compound & space group & system & theory & result \\
\hline
ZrTi$_2$VSi$_4$ & No. 47 & at 10 GPa & PBEsol & volume 13.8 Å³ per atom \\
TaNb$_2$Ru$_9$ & No. 123 & -1.6% uniaxial strain along [110] & LDA & density of states within about 0.4 eV of the Fermi level 1.112 states/eV per atom \\